DFT results

Sr2MnZnO2Se2 in Cm
functional: HSEsol
maximum site-projected spin moment: 3.990 μ_B

CoFBr in P21/m, on the lattice of CoFCl
functional: r2SCAN
maximum site-projected spin moment: 2.604 μ_B

AgMnInTe3 in P1, (100)-plane biaxial strain: -3%
functional: r2SCAN+rVV10
maximum site-projected spin moment: 4.428 μ_B

plutonium trichloride (PuCl3) in P63/m
functional: r2SCAN
maximum site-projected spin moment: 4.807 μ_B

manganese metasilicate (MnSiO3) in R-3, (0001)-plane biaxial strain: -0.8%
functional: PBEsol
maximum site-projected spin moment: 4.073 μ_B
E(ε) − E(0): 1.648 meV per atom
⟨σ_∥⟩ (tension positive): -3.544 GPa

Mg3NiO4 in Pm-3m, -1.5% [110] uniaxial strain
functional: LDA
maximum site-projected spin moment: 1.081 μ_B

Ca2FeO3 in Immm
functional: PBEsol+SOC
remark: not the ground state
maximum site-projected spin moment: 3.488 μ_B
largest absolute orbital contribution to an atom's magnetic moment: 0.057 μ_B

SrMoF6 in P312, -0.8% biaxial strain in the (11-20) plane
functional: AM05
maximum site-projected spin moment: 1.632 μ_B
E(ε) − E(0): 0.180 meV per atom
⟨σ_∥⟩ (tension positive): -0.231 GPa